Computed values

- La-Y-Ag-Cu compound LaYAgCu (P4mm, #99), (110) surface plane, d_slab = 10.0 Å: r2SCAN meta-GGA DOS within ~0.2 eV of EF 0.873 states/eV per atom
- FePt2Ni2 (R3m): r²SCAN+rVV10 DOS within ~0.2 eV of EF 0.817 states/eV per atom, spin polarization near the Fermi level -58.92 %, highest spin magnetic moment among all atomic sites 3.147 μB